First-principles data

| Compound | Space group | Case | Theory | Remark | Result | observed |
|---|---|---|---|---|---|---|
| Mg<sub>2</sub>B<sub>24</sub>C(001) slab | P-4n2, tetragonal | terminated by a half-occupied layer of B, with 10 B beneath, from the bulk band edges | r2SCAN | - | E<sub>vac</sub> − E<sub>CBM</sub> 3.2 eV | - |
| tetradymite-type Bi<sub>2</sub>Te<sub>2</sub>Se | R-3m, rhombohedral | bismuth-site lead (Pb<sub>Bi</sub>) | r²SCAN+rVV10 with HSE06 band edges | - | acceptor level (0/−) above E<sub>v</sub> 0.00 eV; acceptor level (0/−) below E<sub>c</sub> 0.70 eV | - |
| NpCu<sub>4</sub>Al<sub>8</sub>(110) slab | I4/mmm, tetragonal | terminated by 2 Cu, with 2 Al beneath and, on the other side, terminated by 2 Al, with 2 Al and NpCu<sub>2</sub> beneath | r2SCAN | - | mean surface energy γ 1.52 J/m2; mean direction-averaged surface stress (tensile positive) 1.2 N/m | - |
| Ag<sub>2</sub>CdSnSeS<sub>3</sub> | Cm, monoclinic | sulfur antisite on the selenium site (S<sub>Se</sub>), growth conditions giving the lowest defect formation energy | r²SCAN+rVV10 with HSE06 band edges | - | energy of formation for net charge 0 with the electron chemical potential at the VBM 0.04 eV | - |
| ordered Mg<sub>0.5</sub>Cd<sub>0.5</sub>Se | P-4m2, tetragonal | selenium self-interstitial (Se<sub>i</sub>), growth conditions giving the lowest defect formation energy | r²SCAN+rVV10 with HSE06 band edges | - | midgap formation energy 1.49 eV | - |
| C<sub>9</sub>H<sub>8</sub>O<sub>4</sub>S | P-1, triclinic | carbon vacancy (V<sub>C</sub>), chemical potentials from equilibrium with the compound's decomposition products, position 2i, (x, y, z) = (0.36, 1.0, 0.68) | r²SCAN+rVV10 with HSE06 band edges | further charges may be stable | energy of formation for net charge 0 with the electron chemical potential at the VBM 3.46 eV; energy of formation for net charge -2 with the electron chemical potential at the VBM 5.58 eV | - |
| LiAl(NH<sub>2</sub>)<sub>4</sub> | P2<sub>1</sub>/c, monoclinic | - | r²SCAN+rVV10 | - | interlayer d-spacing of the bulk 5.62 angstrom; shortest interlayer contact 2.30 angstrom | - |
| In<sub>2</sub>VO<sub>5</sub> | Pna2<sub>1</sub>, orthorhombic | - | r²SCAN+U | - | distance to the convex hull 0.0 meV per atom; ρ 6.39 g cm⁻³ | In2VO5 (Pnma): density 6.52 g/cm³ (single crystal, measured density) |